Computed values

| Crystal | Symmetry | Theory | Energy relative to the composition-weighted average of BP and BAs in their P63mc forms [meV atom⁻¹] |
|---|---|---|---|
| B2AsP | Pmc21 | MS1 | 8.028 |